ordered KSe$_{0.75}$S$_{0.25}$ (space group P3m1) by PBEsol (remark: doubtful) => mean electronic relative permittivity 4.132, long-wavelength refractive index (mean over directions) 2.033
Ba2 O6 Ti1 Zr1 (space group Fm$\bar{3}$m) by PBEsol => mean electronic relative permittivity 5.675, long-wavelength refractive index (mean over directions) 2.382, birefringence (extraordinary less ordinary index) 0.000
disodium diselenide (space group Cmce) by LDA (remark: doubtful) => mean electronic relative permittivity 7.341, long-wavelength refractive index (mean over directions) 2.709
Ca3Ga3Si2NbO14 (space group P321) by r²SCAN+D3(BJ) => mean electronic relative permittivity 3.357, long-wavelength refractive index (mean over directions) 1.832, birefringence (extraordinary less ordinary index) 0.086
Be1 S1 Te3 Zn3 (space group Cm) by r2SCAN => mean electronic relative permittivity 7.178, long-wavelength refractive index (mean over directions) 2.679
As2 Ba1 Sr2 (space group P$\bar{3}$m1) by PBEsol => mean electronic relative permittivity 7.698, long-wavelength refractive index (mean over directions) 2.775
Cd1 Mg2 O3 (space group Immm) by PBEsol+U => mean electronic relative permittivity 4.179, long-wavelength refractive index (mean over directions) 2.044
Cd1 Mg2 Se6 Zn3 (space group P1) by PBEsol => mean electronic relative permittivity 6.301, long-wavelength refractive index (mean over directions) 2.510
In3GaAlAs5 (space group Cm) by r2SCAN (remark: doubtful) => mean electronic relative permittivity 11.44, long-wavelength refractive index (mean over directions) 3.382
Zn4Sb2IBr (space group I-4) by PBEsol (remark: doubtful) => mean electronic relative permittivity 8.992, long-wavelength refractive index (mean over directions) 2.999
Ag1 Cs1 Te1 (space group P4/nmm) by PBEsol (remark: doubtful) => mean electronic relative permittivity 7.186, long-wavelength refractive index (mean over directions) 2.681
Ba1 O8 P2 Si1 (space group C2/m), -3% [010] uniaxial strain by AK13 => mean electronic relative permittivity 2.600, long-wavelength refractive index (mean over directions) 1.613